Computed values

compound & space group & case & theory & remark & specific surface energy [J m⁻²] & measured \\
\hline
MgSi & P-1 & (010) surface plane, 17.3 Å film & BLYP & doubtful: it includes the strain energy of another functional's geometry & 0.44 & - \\
L11 NiCu & R-3m & (10-10) surface plane, 4.9 Å film & EAM (force field) & - & 1.83 & - \\
TaNbN & P4/nmm & (100) surface, 4.7 Å film & r2SCAN & doubtful: it includes the strain energy of another functional's geometry & 2.59 & - \\
fcc copper & - & (111) surface plane, 8.4 Å film & LDA & - & 1.78 & Cu (Fm-3m): mean surface energy = 1.65 J/m² (solid-vapour) \\
Pt$_{2}$SnSi & Pmn2$_{1}$ & (100) surface plane, 7.2 Å film & PET-MAD-S 1.6 (machine-learned potential) & - & 1.32 & - \\
Au4Ag & C2/m & (001) surface, 12.3 Å film & PBE & doubtful: it includes the strain energy of another functional's geometry & 0.82 & - \\
Pb$_{2}$SnSe$_{2}$Te & Imm2 & (100) surface plane, 4.4 Å film & PBEsol & - & 0.24 & - \\
GaAlSb$_{2}$ & Cm & (010) surface plane, 11.2 Å film & r2SCAN & doubtful: it includes the strain energy of another functional's geometry & 0.37 & - \\
cesium sodium indium chloride (Cs$_{2}$NaInCl$_{6}$) & Fm-3m & (110) surface plane, 14.8 Å film & PET-OMat-S (machine-learned potential) & - & 0.16 & - \\
MgCd$_{2}$ZnTe$_{4}$ & Cm & (010) surface plane, 9.2 Å film & PET-OMat-S (machine-learned potential) & - & 0.21 & - \\
elemental iron (Fe) & Fm-3m & (001) surface plane, 8.5 Å film & MEAM (force field) & - & 2.34 & Fe (δ, Im-3m): mean surface energy = 1.91 J/m² (at melting point, in argon, zero creep) \\
Al2NP & P3m1 & (11-20) surface, 3.5 Å film & LAK & doubtful: it includes the strain energy of another functional's geometry & 0.37 & - \\
SrGaAl$_{2}$As & P3m1 & (11-20) surface plane, 6.4 Å film & r2SCAN & - & 0.71 & - \\
kesterite Ag$_{2}$ZnSiSe$_{4}$ & - & (100) surface plane, 6.0 Å film & PBE & - & 0.34 & - \\
Ga$_{2}$Al$_{3}$As$_{5}$ & Cm & (11-20) surface plane, 6.0 Å film & PBEsol & - & 0.81 & - \\
CuPt-type GaInAs$_{2}$ & - & (11-20) surface plane, 6.2 Å film & MACE-MPA-0 (machine-learned potential) & - & 0.48 & - \\
tetragonal tungsten silicide & I4/mmm & (100) surface plane, 4.8 Å film & PET-OMat-S (machine-learned potential) & - & 2.54 & - \\
Sc$_{2}$AlN$_{3}$ & Immm & (001) surface plane, 18.5 Å film & PBEsol & doubtful: it includes the strain energy of another functional's geometry & 2.80 & - \\
InGaN$_{2}$ & P3m1 & (11-20) surface plane, 6.7 Å film & PET-OMat-S (machine-learned potential) & - & 1.22 & - \\
AlBN$_{2}$ & Cm & (010) surface plane, 4.1 Å film & optB88-vdW & doubtful: it includes the strain energy of another functional's geometry & 2.23 & - \\
Al6P2As3Sb & Cm & (010) surface, 12.1 Å film & r2SCAN & - & 0.78 & - \\
beta-antimony(III,V) oxide & - & (001) surface plane, 6.5 Å film & MACE-MPA-0 (machine-learned potential) & - & 0.83 & - \\
K$_{2}$ClBr & R-3m & (11-20) surface plane, 9.2 Å film & CHGNet 0.3.0+D3(BJ) (machine-learned potential) & - & 0.32 & - \\
Li5Mg & P-6m2 & (11-20) surface, 7.7 Å film & MEAM (force field) & - & 0.48 & - \\
Ni3S2 & R32 & (0001) surface, 9.3 Å film & revPBE & - & 1.16 & - \\
ZrTi4N5 & I4/m & (001) surface, 6.5 Å film & PET-OMAD-S (machine-learned potential) & - & 1.30 & - \\
niobium(IV) carbide (NbC) & F-43m & (110) surface plane, 6.8 Å film & rev-vdW-DF2 & doubtful: it includes the strain energy of another functional's geometry & 2.18 & NbC (Fm-3m): mean surface energy = 2.35 J/m² \\
InSn & P6$_{3}$/mmc & (10-10) surface plane, 4.0 Å film & r2SCAN & - & 0.46 & - \\
AgLiS & Cmcm & (100) surface, 9.0 Å film & LDA & - & 0.44 & - \\
hexagonal close-packed yttrium & - & (10-10) surface plane, 6.2 Å film & CHGNet 0.3.0 (machine-learned potential) & doubtful & 0.60 & - \\
In$_{2}$GaAl$_{3}$P$_{3}$As$_{3}$ & Cm & (010) surface plane, 18.2 Å film & PBEsol & - & 0.78 & - \\
GaInAsBi & R3m & (11-20) surface, 8.9 Å film & PBEsol & doubtful: it includes the strain energy of another functional's geometry & 0.47 & - \\